| formula | symmetry | functional | result |
|---|---|---|---|
| Ag9In2Zn | P4/mmm | r2SCAN | absorption of a small sphere in water (400 to 700 nm) 22 μm²/μm³; absorption of a small sphere in water (700 to 1350 nm) 1.6 μm²/μm³ |
| LaCo2 | P6/mmm | r2SCAN | states at the Fermi level 0.28 per eV per atom |
| Br6KPb2Tl | R3 | r²SCAN+rVV10 shifted to the HSE06 gap | refractive index at 589 nm (across c) 2.21; refractive index at 589 nm (along c) 2.16 |
| MnMo2O8 | P-1 | r²SCAN+U+rVV10 | energy above hull 68 meV/atom; density 4.50 g/cm³ |
| Ag4Au4Sb | I4/mmm | r2SCAN | permittivity at 633 nm (ε1) -17; permittivity at 633 nm (ε2) 18 |
| Na2LaInCl6 | R3 | HSE06 | computed band gap 4.6 eV |
| GeRh4SnZn2 | P4/mmm | r2SCAN | electrons per atom (filled shells, Sn 5p) 2.9; band centre from the Fermi level (filled shells, Sn 5p) -4.62 eV; electrons per atom (filled shells, Ge 4s) 1.4; band centre from the Fermi level (filled shells, Ge 4s) -10.08 eV; electrons per atom (filled shells, Ge 4p) 2.9; band centre from the Fermi level (filled shells, Ge 4p) -4.82 eV |
| PdCu6Zn2 | C2/m | r2SCAN | field gradient Vzz (Pd) -2.75 ×10²¹ V/m²; field gradient's asymmetry (Pd) 0.43; quadrupole coupling size (Pd) 43.9 MHz; highest NQR line (Pd) 12.7 MHz; field gradient Vzz (Zn) 1.34 ×10²¹ V/m²; field gradient's asymmetry (Zn) 0.17 |